With r2SCAN, we obtain for the (011) surface of Mo2N3 (Cm) a specific surface energy of 2.03 J/m².
Calculations on Nd(OH)3 (P63/m) with r2SCAN yield a r2SCAN electronic dielectric constant of 3.16.
Calculations on Ba2Ti3VAs4O2 (Cmmm) with r2SCAN yield an E_form of -1.75 eV/atom.
Calculations on MoO3 (P63/m) with r2SCAN+U+rVV10 yield a weighted surface energy γ̄ (Wulff shape) of 0.40 J/m², a surface area fraction of the dominant form on the equilibrium crystal shape of 59 %, a flatness of the Wulff polyhedron of 1, an elongation of the Wulff shape of 1.62, an ECS sphericity of 0.91 and an energy of formation of a 5 nm nanocrystal of -1.775 eV/atom.
Calculations on Sr6Bi3O (Fmm2) with r2SCAN yield an average volume per atom of 34.3 A^3/atom.
With r2SCANh, we obtain for Sr16Bi7PdPtSc7O48 (P-1) a theoretical band gap in the presence of spin-orbit coupling of 1.41 eV, a crystal density of 6.54 g/cm³ and an energy relative to the most stable decomposition products of 5 meV per atom.
With HSE06, we obtain for Ba4Lu6O13 (Iba2) a theoretical Eg^dir of 3.79 eV and a theoretical band gap in the presence of spin-orbit coupling of 3.71 eV.
Calculations on a hydrogen interstitial defect in NiBe (Pm-3m) with r2SCAN yield an interstitial hydrogen binding energy of -0.87 eV, a ΔV_rel(H_i) of 3.6 Å³ and a M_tot(host cell + one H atom) − M_tot(host cell) of 0.00 μB.
With r2SCAN, we obtain for HfTaSiBO8 (I-4m2) a crystal density of 7.44 g/cm³, an energy relative to the most stable decomposition products of 81 meV per atom and a cohesive energy of the solid of 7.10 eV/atom.
Calculations on CaIr (I41/amd) with r2SCAN yield an E_form of -0.39 eV/atom.
With r2SCAN+U, we obtain for Cu2MoO6 (P42/mnm) an average volume per atom of 10.2 A^3/atom.
With r2SCAN, we obtain for Ti3Pt7Cu4 (Cmmm) an incompressibility of 218 GPa.
With HSE06, we obtain for Ca3SnTe4 (Pm-3m) a theoretical energy band gap of 0.73 eV.
With r2SCAN+D4, we obtain for NbVO2(AsO4)2 (P4/n) a magnetization M of 0.00 μB/atom.
Calculations on Ge2MoO6 (C2/c) with r2SCAN+U yield an average volume per atom of 13.2 A^3/atom.
With r2SCAN, we obtain for MnFe5Al2(2 1 0) (P-4m2) a specific surface energy of 1.98 J/m².
With r2SCAN+rVV10, we obtain for ScThO3(1 0 0) (Pnma) an E_vac − E_VBM of 3.40 eV.
Calculations on LiPr2Ni2 (P4/mbm) with r2SCAN yield an elastic shear modulus of 18 GPa and a tensile modulus of 50 GPa.
Calculations on the (001) surface of V13S16 (P-1) with r2SCAN yield a specific surface energy of 0.51 J/m².
With r2SCAN, we obtain for Sc3Rh2Au2 (I4/mmm) an average volume per atom of 17.4 A^3/atom.
Calculations on Cs5Rb10Cu15SbO4(AsO4)9 (Cm) with r2SCAN yield an E_form of -1.38 eV/atom.
Calculations on Ga2S3 (Imm2) with r2SCAN yield a r2SCAN electronic dielectric constant of 3.77. As measured, Ga2S3 (γ, F-43m) has an electronic permittivity of 5.8 (298 K, infrared reflectivity).
With r2SCANh, we obtain for Ag15CuGa8B8O32 (C2) an E_form of -1.50 eV/atom.
Calculations on Mg2WMoN4 (Pmmn) with r2SCAN yield an average volume per atom of 9.7 A^3/atom.